transition-state theory on r2SCAN+rVV10 (no better than guessing on published processes) gives the initial uptake of bis(ethylcyclopentadienyl)ruthenium after the inhibitor thiophene (100 Pa; a layer with a one-molecule gap in each cell wherever it stays) on bare Ru(0001) versus methylated amorphous SiO<sub>2</sub> (a model of SiOCH), with 2.8 Si-CH<sub>3</sub> and 1.4 OH per nm² (precursor at 10 Pa) (remark: this method missed its lab check on sticking probabilities; first steps on ideal surfaces, not a film's selectivity; one patch of a glass that a learned potential made; the slab may have a lower form; this approach missed its lab check on selectivity; uptake on Ru(0001) may be too high; uptake on SiOCH may be too high) a log10 of the uptake rate on Ru(0001) over that on SiOCH (250 °C) of 18.6 and a log10 of the uptake rate on Ru(0001) over that on SiOCH (350 °C) of 15.3.